DFT results

| formula | case | theory | CBM depth below vacuum [eV] |
|---|---|---|---|
| 14H polytype of PbI2 | freestanding sheet, 1 monolayer | HISS | 3.66 |